At the r²SCAN+rVV10 level, the interface between W(110) and LaScO3(010) (remark: this method failed a lab check: a work of adhesion's change between two substrates) shows an ideal work of separation (W_sep) of 1.46 J/m^2, a W_adh (upper limit 2 × metal surface energy) of 1.46 J/m^2 and a contact angle of 129 deg.
At the r²SCAN+rVV10 level, a film of orthorhombic Ba3P4(100) on cubic ZnSe2(100) shows a separation work of 0.71 J/m^2 and a dipole potential step across the interface of -1.95 eV.
At the r²SCAN+rVV10 level, P21/c Co2Al9(101) on R-3m Bi2Se3(0001) (remark: this method failed a lab check: work of separation) shows a separation work of 0.92 J/m^2.
According to r²SCAN+rVV10, a film of monoclinic Pt5Se4(001) on Fe2P-type Pd2Si(10-10) has a separation work of 1.83 J/m^2, a shortest distance across the interface of 2.33 Å and a contact potential difference of 0.55 eV.
At the r²SCAN+rVV10 level, Nb(110) on Mo2C(101) (ζ-Fe2N structure) (remark: this method failed its lab check) shows an ideal work of separation (W_sep) of 4.42 J/m^2, a W_adh (upper limit 2 × metal surface energy) of 4.42 J/m^2 and a contact angle of 38 deg.
According to r²SCAN+rVV10, a film of body-centered cubic Li(110) on trigonal SiO2(01-11) (remark: this method failed a lab check: work of separation) has a separation work of 1.89 J/m^2.
According to r²SCAN+rVV10, a film of cubic CoAl(110) on bcc Cr(110) has a separation work of 5.20 J/m^2.
According to r²SCAN+rVV10, a film of hexagonal AuSn(10-11) on SiO2(001) (P41212) (remark: this method failed a lab check: work of separation) has a separation work of 0.18 J/m^2.
At the r²SCAN+rVV10 level, Pnma Nb2C(100) on P3221 SiO2(10-10) (remark: this method failed a lab check: work of separation) shows a separation work of 1.96 J/m^2.
At the r²SCAN+rVV10 level, a film of FeSi-type PdGa(110) on trigonal GeO2(10-11) (remark: this method failed a lab check: work of separation) shows a separation work of 1.33 J/m^2.
According to r²SCAN+rVV10, a film of post-perovskite CaPtO3(110) on monoclinic InTaO4(110) has a separation work of 2.67 J/m^2 and a dipole potential step across the interface of -0.50 eV.
According to r²SCAN+rVV10, the interface between Ag(111) and rutile-structured TiO2(100) (remark: this method failed a lab check: a work of adhesion's change between two substrates) has an ideal work of separation (W_sep) of 0.59 J/m^2, a W_adh (upper limit 2 × metal surface energy) of 0.59 J/m^2 and a contact angle of 120 deg.
At the r²SCAN+rVV10 level, Pt(111) on Ni2B(112) (CuAl2 structure) (remark: the work of adhesion missed its lab check) shows an ideal work of separation (W_sep) of 4.07 J/m^2, a W_adh (upper limit 2 × metal surface energy) of 3.70 J/m^2 and a contact angle of 0 deg.
According to r²SCAN+rVV10, a film of tetragonal Pb2ZrTiO6(100) [perovskite (110)] on orthorhombic Ag2SO4(011) has a separation work of 0.78 J/m^2 and a dipole potential step across the interface of -0.53 eV.
At the r²SCAN+rVV10 level, the interface between Cd(0001) and Mo2C(101) shows an ideal work of separation (W_sep) of 1.96 J/m^2, a W_adh (upper limit 2 × metal surface energy) of 0.92 J/m^2 and a contact angle of 0 deg.
At the r²SCAN+rVV10 level, P-43m Cu3NbSe4(110) on P-4m2 AlGaAs2(112) [zincblende (110)] shows a separation work of 0.72 J/m^2 and a dipole potential step across the interface of 1.26 eV.